Computed values

r²SCAN predicts that orthorhombic manganese(II) selenite(100) (space group Pnma, No. 62) (9.0-Å-thick slab) (remark: not the ground state) has an electron affinity of 3.85 eV.